Calculated properties

compound; symmetry; case; method; mean electron effective mass [m_e]
Mg6S2SeTe3; P3m1; -; DFT-r2SCAN; 0.26
magnesium mercury telluride MgHgTe₂; Pmn2₁, orthorhombic; +1.5% uniaxial strain along [010]; DFT-r2SCAN; 0.11